Computed values

H4CoO2Br2 (No. 12), O(i) (q = 0) center, 27-atom host supercell / SOGGA11-X / calculated occupied-unoccupied gap 6.501 eV / cell spin magnetic moment 9 μ_B / highest spin magnetic moment among all atomic sites 2.727 μ_B